| formula | symmetry | case | theory | remark | result |
|---|---|---|---|---|---|
| α-bismuth niobate | - | strained +4.5% in shear between [100] and [010] | DFT-PBEsol | - | nearest-neighbor distance averaged over all atoms 1.949 Å; shortest center-to-vertex distance in the Bi coordination polyhedron 2.141 Å; distance from Bi to its farthest first-shell neighbor 2.328 Å |
| Fe4STe3 | Pmm2 | +2% biaxial strain in the (100) plane | optB88-vdW | doubtful | net magnetization 0.56 Bohr magnetons per atom |
| TiSiC2 | P3m1 | - | SevenNet-0 (machine-learned potential) | - | G_VRH 66.50 GPa; VRH Young's modulus 178.6 GPa; c11 310.2 GPa; c12 149.7 GPa; c13 132.6 GPa; c33 263.4 GPa |
| Zn₃LaC₂ | P6/mmm | - | r²SCAN+rVV10 | doubtful | N(E) within ~0.2 eV of E_F 0.338 states/eV per atom |
| insoluble anhydrite (calcium sulphate) | - | under biaxial strain of -2.4% in the (001) plane, other dimensions fixed | DFT-PBEsol | - | nearest-neighbor distance averaged over all atoms 1.623 Å; shortest center-to-vertex distance in the Ca coordination polyhedron 2.339 Å; distance from Ca to its farthest first-shell neighbor 2.452 Å |
| orthorhombic dinickel germanide | - | under biaxial strain of -2.25% in the (001) plane, other dimensions fixed | DFT-PBEsol | - | N(E) within ~0.4 eV of E_F 0.470 states/eV per atom; energy relative to the unstrained structure 16.44 meV per atom; mean biaxial stress (tension positive) -10.34 GPa |
| Mn₃ZnO₇ | R3̄ | ε_biax = +1% in the (0001) plane | MACE-MPA-0 (machine-learned potential) | - | volume per atom 11.5 Å^3/atom |
| MnCd₃Te₄ | Pmm2 | ε_biax = +4.5% in the (001) plane | B3LYP | - | calculated energy gap 1.83 eV |